Calculated properties

| crystal | symmetry | case | functional | optical reflectance for 589 nm light [%] | n at 589 nm | extinction coefficient k at 589 nm | n at 193 nm | extinction coefficient k at 193 nm |
|---|---|---|---|---|---|---|---|---|
| Ti6Al2O | P-3m1 | at 3 GPa | WC | 55.32 | 3.052 | 3.302 | 1.559 | 1.916 |
| Sr3Sc2O7 | I4/mmm | - | DFT-PBEsol | 1.487 | 1.147 | 0.218 | 2.359 | 0.964 |